Simulation summary

- (110)-oriented Al5 Mn1 Pd4 surface (P4/mmm), 4.3 Å film: HSE06 total magnetic moment per atom 0.43 Bohr magnetons per atom
- Ag2 Cu2 O6 Te1, slab model of the (010) surface, about 9 Å thick (on the ordered crystal's own axes): r2SCAN (remark: not the ground state) total magnetic moment per atom 0.18 Bohr magnetons per atom
- (10-11)-oriented Ni3 Pd2 surface (R-3m), 9.0 Å film: PBEsol total magnetic moment per atom 0.54 Bohr magnetons per atom
- In2 Ir1 O6 (P42/mnm): PBEsol total magnetic moment per atom 0.02 Bohr magnetons per atom
- Ba3 C4 Fe1 (P-1): HSE12 total magnetic moment per atom 0.14 Bohr magnetons per atom
- BaCuCrAs2 (I-4m2), (100) surface, 6.1 Å film: WC (remark: doubtful: the cells may differ in a second way, such as a distortion that only some of them made, so their differences needn't come from the stated change) total magnetic moment per atom 0.55 Bohr magnetons per atom
- rutile MoO2 (P42/mnm), (110) surface, 13.1 Å film: HSE06 total magnetic moment per atom 0.67 Bohr magnetons per atom
- Ag5 Cu2 Fe1 Pd1 (Fmm2): PBEsol total magnetic moment per atom 0.36 Bohr magnetons per atom
- (100)-oriented Co1 Mn1 Zn2 surface (I4/mmm), 7.3 Å film: SOGGA total magnetic moment per atom 1.18 Bohr magnetons per atom
- lacunar spinel V4GeSe8 (F-43m), (001) surface, 5.0 Å film: LDA+SOC total magnetic moment per atom 0.21 Bohr magnetons per atom
- TiCr2O6 (P-31m): EV93 total magnetic moment per atom 0.44 Bohr magnetons per atom
- Nd1 Rh1 Si3 (I4mm): PBEsol+U total magnetic moment per atom 0.61 Bohr magnetons per atom
- (001)-oriented Co8 In1 surface (I4/mmm), 3.6 Å film: HSE06 (remark: doubtful: the cells may be in different spin or electronic states, so their differences needn't come from the stated change) total magnetic moment per atom 1.69 Bohr magnetons per atom
- Al1 Co1 Ni1 Ru1 (I-4m2): r2SCAN total magnetic moment per atom 0.88 Bohr magnetons per atom
- (101)-oriented Al4 Fe5 Si1 surface (P4/mmm), 11.0 Å film: rMS-RPBEl total magnetic moment per atom 0.43 Bohr magnetons per atom
- (101)-oriented Cr2 Rh3 Zn1 surface (P4/mmm), 11.3 Å film: optB86b-vdW (remark: doubtful) total magnetic moment per atom 0.41 Bohr magnetons per atom
- (100)-oriented Pt2 Rh1 Zn1 surface (I4/mmm), 7.7 Å film: PBEsol total magnetic moment per atom 0.00 Bohr magnetons per atom
- TlCrO2Cl2 (Pmm2): rVV10 total magnetic moment per atom 0.50 Bohr magnetons per atom
- CuMoO4-III (P-1), (100) surface, 4.6 Å film: HSEsol (remark: not the ground state) total magnetic moment per atom 0.17 Bohr magnetons per atom
- MnNi3 (P63/mmc), (0001) surface, 6.1 Å film: HISS total magnetic moment per atom 1.63 Bohr magnetons per atom
- (001)-oriented spinel manganese dioxide surface, 8.0 Å film: r2SCAN+rVV10 (remark: not the ground state) total magnetic moment per atom 1.00 Bohr magnetons per atom
- CrCo4 (I4/m), (001) surface, 3.4 Å film: r2SCAN (remark: doubtful: the cells may be in different spin or electronic states, so their differences needn't come from the stated change) total magnetic moment per atom 2.36 Bohr magnetons per atom
- Mn1 Se1 Te1 (P3m1), freestanding sheet, 1 layer: HSE06 total magnetic moment per atom 1.05 Bohr magnetons per atom
- Fe2Ni7 (P-31m): BEEF-vdW total magnetic moment per atom 1.08 Bohr magnetons per atom